Simulation summary

Calculations on the reaction Ru(C6H6)(chd)* + O* → Ru(cyclo[CH2CHCHCHCHCH])(C6H6)* + OH* on Ru(0001) precovered with 7.5 O per nm² (1.59 nm² cell, chd: 1,3-cyclohexadiene) with harmonic transition-state theory on r²SCAN+rVV10//rev-vdW-DF2 (remark: the same calculation in rev-vdW-DF2 missed its lab check on clean surfaces' barriers; may be too fast, as any rise to the separated fragments isn't counted) yield a log10(kf/s⁻¹) at 200 °C, per site at unit coverages of -2.1, a log10(kf/s⁻¹) at 300 °C, per site at unit coverages of 0.6 and a log10(kf/s⁻¹) at 400 °C, per site at unit coverages of 2.5. With transition-state theory with Eckart tunneling on PBE0-D3(BJ)//ωB97X-D3(BJ), we obtain for the gas-phase reaction Ru(EtCp)(dmpd) + C6H5OH → Ru(OC6H5)(dmpd) + EtCpH (second reactant: a molecular model of a phenolic hydroxyl; surface modeled: an oxidised carbon mask, or a resist; EtCpH: 1-ethylcyclopentadiene, dmpd: 2,4-dimethylpentadienyl) (remark: not checked against measurements) a log₁₀[k∞(100 °C)/(cm³ molec⁻¹ s⁻¹)] of -36.6, a log₁₀[k∞(200 °C)/(cm³ molec⁻¹ s⁻¹)] of -32.3, a log₁₀[k∞(300 °C)/(cm³ molec⁻¹ s⁻¹)] of -29.5 and a log₁₀[k∞(400 °C)/(cm³ molec⁻¹ s⁻¹)] of -27.6. Calculations on the surface reaction SiCl2N(CH3)2_ads → N(CH3)2_ads + SiCl2_ads at the Ni/Si-terminated (111) surface of NiSi with harmonic transition-state theory on optB88-vdW//rev-vdW-DF2 (remark: the same calculation in rev-vdW-DF2 missed its lab check on barriers) yield a log10 of the forward rate coefficient in s⁻¹ at 200 °C of 6.4, a log10 of the forward rate coefficient in s⁻¹ at 300 °C of 7.7, a log10 of the forward rate coefficient in s⁻¹ at 400 °C of 8.6 and a 300 °C reverse rate constant per site at unit coverages, log10(k/s⁻¹) of 5.8. With ωB97M-V//ωB97X-D3(BJ), we obtain for the dissociative attachment process e + SiHF2I → H⁻ + SiF2I in the gas phase (remark: not checked against measurements) an Eth (thermochemical, 0 K) of 3.21 eV. With ωB97X-D3(BJ), we obtain for gaseous PCl3⁺ (doublet, cation of: phosphorus trichloride) a harmonic normal-mode frequency no. 1 of 6 counted from the lowest of 198 cm-1, a harmonic normal-mode frequency no. 2 of 6 counted from the lowest of 198 cm-1, a harmonic normal-mode frequency no. 3 of 6 counted from the lowest of 275 cm-1, a harmonic normal-mode frequency no. 4 of 6 counted from the lowest of 524 cm-1, a harmonic normal-mode frequency no. 5 of 6 counted from the lowest of 681 cm-1 and a harmonic normal-mode frequency no. 6 of 6 counted from the lowest of 681 cm-1. With r²SCAN-D4/SMD//B3LYP-D4, we obtain for splitting of Si(OH)F2–CH3 (a cluster mimicking low-k organosilica) at the Si–C bond by HF under aqueous conditions (associative pathway, 3 additional explicit waters, etchant concentration 1 mol/L) (remark: this method missed its lab check) a Gibbs energy of activation at 25 °C taken as the largest increase from the reactants or any preceding minimum of 130.4 kJ mol⁻¹ and a log₁₀(k_TST/s⁻¹) per bond (25 °C, [etchant] = 1 M) of -10.1. Calculations on cation-substituted wurtzite AlN with 25 Mg and 25 Zr atoms per 100 cation sites and the dopants filling neighboring c-plane layers one at a time (single-domain configuration, supercell of Al24Mg12Zr12N48, σij = 0 for all components) with PBEsol (remark: not checked against measurements) yield a piezoelectric coefficient e33 of 1.62 C/m², a piezoelectric coefficient e31 of -0.53 C/m², a piezoelectric coefficient e15 of -0.46 C/m² and a clamped-film piezoelectric coefficient e31,f of -1.40 C/m². Calculations on the gas-phase reaction AlMe2Cl + NH3 → AlMeCl(NH2) + CH4 with ωB97M(2)//PBE0-D3(BJ) (remark: not checked against measurements) yield an enthalpy change of the reaction at 298 K of -96.2 kJ mol⁻¹.